Simulation summary

Ba₂₄Zr₃TcO₃₁F in P4mm by r²SCAN → modulus of rigidity (G) 39 GPa, Young modulus 98 GPa
Lu₂O₂Te in Pmmn by GGA-PBEsol → modulus of rigidity (G) 31 GPa, Young modulus 84 GPa
Cs₂Pd₃Se₄ in Fmmm by r²SCAN → modulus of rigidity (G) 9 GPa, Young modulus 24 GPa
Hf4Ru5Si in P4/mmm by r²SCAN → modulus of rigidity (G) 101 GPa, Young modulus 263 GPa
SbAs3S4F6 in Pbcm by r2SCAN+rVV10 → modulus of rigidity (G) 6 GPa, Young modulus 15 GPa
RbAg(OH)4 in C2/m by r2SCAN+rVV10 → modulus of rigidity (G) 12 GPa, Young modulus 33 GPa
AgCuZrTe₃ in C2/m by r2SCAN+rVV10 → modulus of rigidity (G) 22 GPa, Young modulus 56 GPa
Rb₂InGaF₆ in Fm-3m by r²SCAN → modulus of rigidity (G) 11 GPa, Young modulus 29 GPa
Na₄P₂Se₆ in P2₁/c by r2SCAN+rVV10 → modulus of rigidity (G) 8 GPa, Young modulus 21 GPa
Bi₁₅MoAs₈S₁₂ in P3m1 by r2SCAN+rVV10 → modulus of rigidity (G) 28 GPa, Young modulus 70 GPa
Mn2AlSi2 in C2/m by r²SCAN → modulus of rigidity (G) 59 GPa, Young modulus 149 GPa
Ba₂IrTaO₆ in Fm-3m by GGA-PBEsol → modulus of rigidity (G) 93 GPa, Young modulus 241 GPa
MgBe₂Te₃ in Cmc2₁ by r2SCAN+rVV10 → modulus of rigidity (G) 27 GPa, Young modulus 69 GPa
Li₃In₃SiTe₄Se₄ in Pc by r2SCAN+rVV10 → modulus of rigidity (G) 11 GPa, Young modulus 29 GPa
V₃W₁₃SnAs in I4mm by GGA-PBEsol → modulus of rigidity (G) 108 GPa, Young modulus 282 GPa
Ba₈Au₉Bi₉ in P6₃mc by r²SCAN → modulus of rigidity (G) 20 GPa, Young modulus 52 GPa